Computed values

formula	space group	functional	remark	mixing energy relative to Ga$_3$Al$_4$PAs$_6$ and In$_3$Al$_4$PAs$_6$ in the Cm structure [meV per atom]
InGa$_2$Al$_4$PAs$_6$	#8	r2SCAN	doubtful: it includes the strain energy of another functional's geometry	4.839